Calculated properties

BaLaPd$_{2}$ (space group P4/mmm) | r²SCAN | mass density: 7.53 g/cm^3 | formation energy with respect to competing phases: 20 meV atom⁻¹ | atomisation energy per atom: 4.24 eV per atom | total DOS at the Fermi energy: 0.57 per eV per atom
Ir$_{2}$TaGa (space group I4/mmm) | r²SCAN | mass density: 17.60 g/cm^3 | formation energy with respect to competing phases: -5 meV atom⁻¹ | atomisation energy per atom: 6.92 eV per atom | total DOS at the Fermi energy: 0.15 per eV per atom
Zr$_{15}$N$_{16}$ (space group P$\bar{6}$m2) | r²SCAN | mass density: 6.88 g/cm^3 | formation energy with respect to competing phases: 23 meV atom⁻¹ | atomisation energy per atom: 7.11 eV per atom | total DOS at the Fermi energy: 0.22 per eV per atom
Y$_{2}$Zn$_{16}$Al (space group R3m) | r²SCAN | mass density: 7.05 g/cm^3 | formation energy with respect to competing phases: -3 meV atom⁻¹ | atomisation energy per atom: 2.15 eV per atom | total DOS at the Fermi energy: 0.18 per eV per atom
ZrPt (space group P4/nmm) | r²SCAN | mass density: 12.32 g/cm^3 | formation energy with respect to competing phases: 275 meV atom⁻¹ | atomisation energy per atom: 6.62 eV per atom | total DOS at the Fermi energy: 0.58 per eV per atom
K3Ge13Si4 (space group Fd-3m) | r²SCAN | mass density: 4.21 g/cm^3 | formation energy with respect to competing phases: 35 meV atom⁻¹ | atomisation energy per atom: 3.63 eV per atom | total DOS at the Fermi energy: 0.32 per eV per atom
Ni$_{3}$SnGe (space group P$\bar{6}$m2) | r²SCAN | mass density: 8.81 g/cm^3 | formation energy with respect to competing phases: -1 meV atom⁻¹ | atomisation energy per atom: 4.47 eV per atom | total DOS at the Fermi energy: 0.48 per eV per atom
Th$_{2}$SnO$_{5}$ (space group P4/nmm) | r²SCAN | mass density: 8.82 g/cm^3 | formation energy with respect to competing phases: 24 meV atom⁻¹ | atomisation energy per atom: 7.14 eV per atom
RbScW2O8 (space group P2/c) | r2SCAN+rVV10 | mass density: 6.40 g/cm^3 | formation energy with respect to competing phases: 31 meV atom⁻¹ | atomisation energy per atom: 6.44 eV per atom
BeV$_{2}$O$_{6}$ (space group P4$_{3}$2$_{1}$2) | r2SCAN+U | mass density: 2.21 g/cm^3 | formation energy with respect to competing phases: 19 meV atom⁻¹
CsTa8Si2Te8 (space group P4/m, #83) | r²SCAN | mass density: 8.26 g/cm^3 | atomisation energy per atom: 5.51 eV per atom | total DOS at the Fermi energy: 0.128 per eV per atom
Bi$_{13}$O$_{20}$ (space group P23) | r²SCAN | mass density: 9.17 g/cm^3 | formation energy with respect to competing phases: 24 meV atom⁻¹ | atomisation energy per atom: 3.87 eV per atom